a wurtzite-phase AlN (0001) layer between two grounded O-terminated IrO2 (101) contacts (monodomain film of 8 cation layers, rutile IrO2 electrodes strained to the film lattice) was studied in LDA on r2SCAN+rVV10 geometries (remark: the same calculation in HSE06 missed its lab check; an electrode reconstructed; an interface reacted), where its electron barrier (interface that the polarization points away from) equals 2.95 eV, its electron barrier (interface that the polarization points toward) equals 2.62 eV, its hole barrier (interface that the polarization points away from) equals 1.35 eV and its hole barrier (interface that the polarization points toward) equals 1.68 eV.